Calculated properties

- CoNi3 (No. 166): r2SCAN formation energy from the elements 0.00 eV per atom
- Ba2Au17 (No. 166): r2SCAN formation energy from the elements -0.31 eV per atom
- Mg3SiO4F2 (No. 62): r²SCAN+rVV10 formation energy from the elements -3.36 eV per atom
- Cu3Mo2O9 (No. 11): r2SCAN formation energy from the elements -1.51 eV per atom
- Y3Ge (No. 62), spin-restricted: r2SCAN formation energy from the elements -0.55 eV per atom
- Nb3Ga2C (No. 213): r2SCAN formation energy from the elements -0.52 eV per atom
- CaGe4O9 (No. 5): r2SCAN formation energy from the elements -2.06 eV per atom
- PrPd2Si (Pnma): r2SCAN formation energy from the elements -0.92 eV per atom